- Li2BiSbO6 (C2), (001) surface, slab: large: the study of adsorption in HSE06 (starting from r2SCAN's structures) HSE06 adsorption energy of OH 2.57 eV
- Ga2BeGeN4 (Pmn2_1): DD-RSH-CAM with spin-orbit coupling theoretical DD-RSH-CAM minimum direct gap minus fundamental gap 0.00 eV
- InCu6O8 (Fm-3m), (111) face, slab: large: r2SCAN meta-GGA E_ads of H2O (r2SCAN) -0.61 eV
- Mo2B9P13 (R3m): r2SCAN meta-GGA formation enthalpy -0.43 eV atom⁻¹